formula & space group & system & theory & on-site IFC of Sn (isotropic) [eV/Å²] \\
\hline
zinc-blende InP & F-43m & Sn on In's site, charge +1 & DFT-r2SCAN & 10.8 \\